| Formula | System | Theory | Remark | Stable charge across the gap of Si0.75Ge0.25 [e] |
|---|---|---|---|---|
| Si dangling bond (backed by two Ge and one Si) with added SH near the interface of HfO2/SiO2 on Si0.75Ge0.25(001) strained to Si | 0.6 Å deep in Si<sub>0.75</sub>Ge<sub>0.25</sub> from interface 4, the bottom (001) face of Si<sub>0.75</sub>Ge<sub>0.25</sub> in contact with SiO<sub>2</sub> | r2SCAN meta-GGA | one site in one model; shallow levels aren't counted; a lower structure may be missing | 0.00 |
| O vacancy near the SiO<sub>2</sub>/Si<sub>0.75</sub>Ge<sub>0.25</sub>(001) interface, with Si<sub>0.75</sub>Ge<sub>0.25</sub> strained to Si | 4.5 Å from interface 2 in a-SiO<sub>2</sub>, coordinated by 2 Si | r2SCAN meta-GGA | one site in one model; shallow levels aren't counted | 0.00 |